With r2SCAN, we obtain for In solute at the (11-21)[1-100] symmetrical tilt grain boundary in hcp Ru (Ru substitutional site, 3.2 Å off the boundary plane, 1 solute/0.84 nm²) (remark: this method missed its lab check) a segregation energy from substitutional solution in bulk ruthenium (negative when the solute is bound) of -0.09 eV.